First-principles data

Formula; System; Theory; Remark; Result
chlorine incorporated in place of oxygen in the amorphous InGaZnO₄ network; average over sites, Fermi energy at the conduction band bottom, with respect to ½Cl₂ and ½O₂; DD-PBE0; "a learned potential made the glass; not checked against measurements"; defect formation energy, q = +1 2.22 eV
gas-phase dissociation ZnEt(iBu) → ZnEt + iBu; -; B2GP-PLYP-D3(BJ)//ωB97X-D3(BJ); not checked against measurements; dissociation energy at 0 K 2.88 eV
ZrO₂ in the polar orthorhombic phase (space group Pca2_1, No. 29) with uncompensated V_O on 4.69% of O sites; Zr₃₂O₆₁ cell relaxed to zero stress, spatially uniform P reversal passing through the tetragonal configuration; HSE06 on r²SCAN+rVV10 geometries; not checked against measurements; polarisation switching barrier 40.3 meV per formula unit
a-TiO₂ (4.1 OH/nm²); bis(ethylcyclopentadienyl)ruthenium adsorbed, simulation cell cross-section 1.46 nm²; transition-state theory on HSE06-D3(BJ)//r²SCAN+rVV10; "not checked against measurements; one patch of a glass that a learned potential made"; "Arrhenius desorption activation energy of the intact molecule at 250 °C 1.36 eV; log10(k_des/s⁻¹) for molecular desorption at 150 °C 1.3; log10(k_des/s⁻¹) for molecular desorption at 250 °C 4.4; log10(k_des/s⁻¹) for molecular desorption at 350 °C 6.5; log10(k_des/s⁻¹) for molecular desorption at 450 °C 8.0"
SiOCH, modeled as methylated amorphous SiO₂ with 2.8 Si-CH₃ and 1.4 OH per nm²; "reaction O-H* + TaCl5 → O-TaCl4* + HCl at a full inhibitor layer of (dimethylamino)trimethylsilane (bound by SiMe3(NMe2) + H* → SiC3H9* + C2H7N; 0.7 per nm²), surface cell area 1.45 nm², p = 10 Pa"; transition-state theory on optB88-vdW//r²SCAN+rVV10; "not checked against measurements; one patch of a glass that a learned potential made; the slab may have a lower form; with estimated vibrations"; "log10 of the site-normalised net rate (s⁻¹) at 250 °C, parallel reactions not considered -13.3; log10 of the site-normalised net rate (s⁻¹) at 400 °C, parallel reactions not considered -10.5; log10 of the site-normalised net rate (s⁻¹) at 550 °C, parallel reactions not considered -8.7"
the gas-phase dissociative electron attachment e⁻ + BHI2 → BI2 + H⁻; -; ωB97M-V//ωB97X-D3(BJ); not checked against measurements; 0 K thermochemical limit for the reaction 3.62 eV
Al(Me-amd)(C₂H₅)₂ adsorption on the Al/Rh-terminated (110) surface of RhAl; Me-amd: N,N'-dimethylacetamidinate; detailed balance with unit sticking on optB88-vdW//rev-vdW-DF2; the same calculation in rev-vdW-DF2 missed its lab check on binding energies; "log10 k_des(200 °C) in s⁻¹ 2.1; log10 k_des(300 °C) in s⁻¹ 5.5; log10 k_des(400 °C) in s⁻¹ 7.8"
CH₃CN* on Al/Ni-terminated NiAl(110); -; rev-vdW-DF2; this method missed its lab check; "energy of adsorption (negative = exothermic) -1.11 eV; ΔEf (vs. CH₄(g), NH₃(g), H₂(g)) 2.29 eV"
an extra Mo atom in amorphous GeO2; charge +1, mean over cells; r²SCAN; a learned potential made the glass; "atoms-in-molecules charge of Mo in the pre-migration state 2.59 e; total magnetisation at the starting point of the migration path 1 μ_B; shortest interatomic distance to Mo in the initial state of migration 1.81 angstrom; elastic strain energy of the glass network at the start of migration 12.20 eV"
amorphous Si₃N₄, surface groups: 4.3 NH₂/nm² + 4.3 NH/nm²; "reaction [C4H10O3Si]H* + RuO4 → [C4H10O3Si]ORuO2(OH)* at a full inhibitor layer of butyltrihydroxysilane (bound by Si(nBu)(OH)3 + NH2* → SiC4H11O3* + NH3; 3.4 per nm²), less one molecule per cell,, surface cell area 1.16 nm², p = 10 Pa"; transition-state theory on optB88-vdW//r²SCAN+rVV10; "not checked against measurements; its edge-sharing tetrahedra may be unusually reactive; one patch of a glass that a learned potential made; the reference layer relaxed to a lower form; the slab has a lower form; with estimated vibrations"; "Arrhenius activation energy of the surface reaction starting from the adsorbed state at 250 °C 1.23 eV; lg(k/s⁻¹) for the reaction starting from the adsorbed state, 250 °C 0.8; log10 of the backward rate constant (s⁻¹) at 250 °C 0.3; log10 of the probability of reaction per gas-surface collision at 250 °C -7.0"
hydroxylated monoclinic HfO2(-111), with 2.3 terminal OH and 2.3 bridging OH per nm²; "N atom (bonded to 2 C and Ta; one of 5 alike) of intact adsorbed Ta(NMe2)5, coverage 0.76 per nm²"; PBEsol ΔSCF on r²SCAN+rVV10 geometries; "its lab check passed, but had no case like this; at best metastable, as a reacted form is lower"; EB(N 1s) (adsorbate-free surface E_vac = 0, calibrated to one experimental line) 402.31 eV
a single Ag adatom at a B step (with a triangular microfacet) of Cu(111); -; r²SCAN+rVV10; -; ΔE(terrace → step foot) -0.568 eV